formula & space group & theory & remark & result \\
\hline
CaZn3O4 & P-4m2 & r2SCAN & - & m$_{h}$* (harmonic average over directions) 1.804 m_0 \\
KLiO & P4/nmm, no. 129 & PBEsol & doubtful & m$_{h}$* (harmonic average over directions) 1.970 m_0 \\
LiCuS & F$\bar{4}$3m, no. 216 & SG4 & - & m$_{h}$* (harmonic average over directions) 0.440 m_0; G$_{H}$ 44.95 GPa; Young's modulus (Voigt–Reuss–Hill average) 113.0 GPa; stiffness matrix element C11 126.7 GPa; stiffness matrix element C12 52.91 GPa \\
RbSbTe$_{2}$ & R$\bar{3}$m, no. 166 & HSE06 & doubtful & m$_{h}$* (harmonic average over directions) 0.879 m_0 \\